Computed values

* Hf$_2$PdAl$_3$ [R$\bar{3}$m]: HSE12s theoretical bandgap 0.00 eV
* ZnSeF [C2], (001) plane strained biaxially by +2.4%: DD-RSH-CAM theoretical bandgap 3.88 eV